With harmonic transition-state theory on rev-vdW-DF2, we obtain for Al(N(CH$_3$)$_2$)2F* → Al(N(CH$_3$)$_2$)2* + F* on the Al/Ru-terminated RuAl(110) surface (remark: this method missed its lab check on barriers) a log10 of the forward rate constant in s⁻¹ (200 °C) of 1.2, a log10 of the forward rate constant in s⁻¹ (300 °C) of 3.5, a log10 of the forward rate constant in s⁻¹ (400 °C) of 5.2, a log10 of the backward rate constant in s⁻¹ (300 °C, per site at unit coverages) of 11.8 and a log10 of the reaction probability per collision from the gas (300 °C) of 0.0.
Calculations on the reaction Ni(CH2CHCH2)(Cp)* → Ni(CH2CHCH)(Cp)* + H* on Ni-terminated δ-Ni2Si(100) (axes b < a < c) precovered with 3.8 Cl per nm² (1.05 nm² cell) with harmonic transition-state theory on r2SCAN+rVV10//rev-vdW-DF2 (remark: the same calculation in rev-vdW-DF2 missed its lab check on clean surfaces' barriers; the layer rearranges into a higher form than its reference, and a lower one may exist; the barrier may be too high, as the path starts above the reactants' lowest state; may be too fast, as any rise to the separated fragments isn't counted) yield a log10 of the forward rate constant in s⁻¹ (200 °C) of 8.7, a log10 of the forward rate constant in s⁻¹ (300 °C) of 9.6 and a log10 of the forward rate constant in s⁻¹ (400 °C) of 10.3.
With harmonic transition-state theory on RPBE//rev-vdW-DF2, we obtain for the reaction SiHOC(CH3)(CHC(CH3)(O))* → SiOC(CH3)(CHC(CH3)(O))* + H* on Rh(100) (remark: the path may rise further; only an estimate, as no saddle converged) a log10 of the forward rate constant in s⁻¹ (200 °C) of 8.7, a log10 of the forward rate constant in s⁻¹ (300 °C) of 9.5, a log10 of the forward rate constant in s⁻¹ (400 °C) of 10.2 and a log10 of the backward rate constant in s⁻¹ (300 °C, per site at unit coverages) of 3.6.
Calculations on the reaction Al(iPr-amd)Cl2* → Al(iPr-amd)Cl* + Cl* on Al/Cu-terminated θ-CuAl2(101) (iPr-amd: N,N'-diisopropylacetamidinate) with harmonic transition-state theory on RPBE//rev-vdW-DF2 (remark: the reactant is unbound in this method, so this means little) yield a log10 of the forward rate constant in s⁻¹ (200 °C) of 11.9, a log10 of the forward rate constant in s⁻¹ (300 °C) of 12.1 and a log10 of the forward rate constant in s⁻¹ (400 °C) of 12.2.
Calculations on the reaction Ni(acac)2* → Ni(acac)* + acac* on Ni/Si-terminated NiSi(111) precovered with 2.6 H per nm² (1.54 nm² cell, acac: acetylacetonate) with harmonic transition-state theory on r2SCAN+rVV10//rev-vdW-DF2 (remark: the same calculation in rev-vdW-DF2 missed its lab check on clean surfaces' barriers; the layer rearranges into a higher form than its reference, and a lower one may exist; the path may rise further; only an estimate, as no saddle converged; may be too fast, as any rise to the separated fragments isn't counted; DFT didn't follow the whole path) yield a log10 of the forward rate constant in s⁻¹ (200 °C) of 8.8, a log10 of the forward rate constant in s⁻¹ (300 °C) of 9.3, a log10 of the forward rate constant in s⁻¹ (400 °C) of 9.6 and a log10 of the reaction probability per collision from the gas (300 °C, if the layer doesn't block it) of 0.0.
Calculations on the reaction Ir(Cp)* → Ir(cyclo[CCHCHCHCH])* + H* on Ir(100) with harmonic transition-state theory on rev-vdW-DF2 (remark: this method missed its lab check on barriers) yield a log10 of the forward rate constant in s⁻¹ (200 °C) of 0.0, a log10 of the forward rate constant in s⁻¹ (300 °C) of 2.1 and a log10 of the forward rate constant in s⁻¹ (400 °C) of 3.6.
With harmonic transition-state theory on r2SCAN+rVV10//rev-vdW-DF2, we obtain for cyclo[CCHCH(O)CHCH]* → cyclo[CCHCHCHCH]* + O* on Pt(111) (remark: the same calculation in rev-vdW-DF2 missed its lab check on barriers) a log10 of the forward rate constant in s⁻¹ (200 °C) of 2.0, a log10 of the forward rate constant in s⁻¹ (300 °C) of 4.1, a log10 of the forward rate constant in s⁻¹ (400 °C) of 5.5 and a log10 of the backward rate constant in s⁻¹ (300 °C, per site at unit coverages) of 1.6.
With harmonic transition-state theory on RPBE//rev-vdW-DF2, we obtain for *CH$_3$CH(CH$_3$)OH → *CH$_3$CH(CH$_3$)O + *H on Mo(110) predosed with fluorine to 10.7 atoms nm⁻² (in-plane cell area 1.12 nm²) (remark: the layer has a lower arrangement that the search missed; the barrier may be too high, as the path starts above the reactants' lowest state; may be too fast, as any rise to the separated fragments isn't counted) a log10 of the forward rate constant in s⁻¹ (200 °C) of 4.7, a log10 of the forward rate constant in s⁻¹ (300 °C) of 6.1 and a log10 of the forward rate constant in s⁻¹ (400 °C) of 7.1.